Pb10Mg2Te5Se6S in I4mm
functional: PET-OMat-S (machine-learned potential)
highest zone-centre vibration of the computed cell: 279.3 cm⁻¹

Mg3InAlO6 in R3m, neutral Mg interstitial, 33-atom cell, from the pure elements
functional: DFT-HSE06
remark: doubtful: it includes the strain energy of another functional's geometry
defect formation energy: 2.40 eV

VPt3S8 in P-3m1, Nb on the Pt site (site 1 of 2), substitution level 1/9
functional: DFT-r2SCAN
density of states within about 0.4 eV of the Fermi level: 0.327 states/eV per atom
largest spin moment on one atom: 1.336 μB

Ta4Rh5 in I4/mmm, (100) surface, 16.8 Å film
functional: DFT-PBEsol
density of states within about 0.2 eV of the Fermi level: 0.810 states/eV per atom